Computed values

r2SCAN meta-GGA predicts that Sc2MgHf2 (P-3m1) has a (ρλ)_max (worst transport axis) of 276 ×10⁻¹⁶ Ω m².
r2SCAN meta-GGA predicts that La5Ni2Au5 (C2/m, #12) has an Au 5d electron count per atom (filled states) of 9.5 and an occupied Au 5d band centre relative to EF of -4.99 eV.
r2SCAN meta-GGA gives Y2In3Sn3 (Pmmm, #47) a DOS at EF of 0.43 per eV per atom.
r²SCAN+rVV10 predicts that (HBr)2(Se2Br2) (P1, #1) has a splitting of the top two valence bands of 0.19 eV.
r²SCAN+rVV10 predicts that Ag2WSe4 (I-42m, #121) has a calculated spin-orbit-corrected direct band-gap energy of 1.43 eV.
r²SCAN+U gives RbVO(PO4) (P212121, #19) an O 2p electron count per atom (filled states) of 4.9 and a DOS-weighted average of E − E_VBM over occupied O 2p states of -3.94 eV.
r²SCAN+U gives CrP2O7 (P21/c, #14) an energy above the ground-state hull of 23 meV atom⁻¹ and a ρ of 3.08 g/cm³.
r2SCAN meta-GGA predicts that Hf2N (Pnnm) has an absorption cross section per particle volume (C_abs/V) for a small sphere immersed in water, 400 to 700 nm of 17 μm²/μm³ and an absorption cross section per particle volume (C_abs/V) for a small sphere immersed in water, 700 to 1350 nm of 6.9 μm²/μm³.
r²SCAN shifted to the HSE06 gap gives Sr2Ca(BO3)2 (R-3m, #166) an energy at which direct absorption first reaches 1 per micrometre of 6.38 eV, a calculated absorption onset relative to the band gap of 1.16 eV, an energy at which direct absorption first reaches 10 per micrometre of 7.48 eV, a linear absorption coefficient (direct transitions, 589 nm) of 0.00 per μm and a limiting efficiency of a 0.5-micrometre-thick solar cell based on the direct absorption spectrum of 0.0 %.
r²SCAN+rVV10 gives TlThBr5 (Immm, #71) a mean atoms-in-molecules (AIM) basin volume for Tl of 35.0 Å3, a mean atoms-in-molecules (AIM) basin volume for Th of 21.3 Å3 and a mean atoms-in-molecules (AIM) basin volume for Br of 42.3 Å3.
r2SCAN meta-GGA predicts that SrNi3Au2 (P6/mmm, #191) has a magnetization of 0.17 T and a spin polarization at the Fermi level of -64 %.
r2SCAN meta-GGA predicts that Ta2VB6 (P6/mmm, #191) has an average volume per atom of 8.7 Å^3/atom.